Computed values

| Crystal | Space group | System | Theory | Net magnetic moment [μB/atom] |
|---|---|---|---|---|
| tetragonal Ca2Mn2N | P4/mmm | ε_biax = +0.5% in the (001) plane | DFT (PBE) | 0.00 |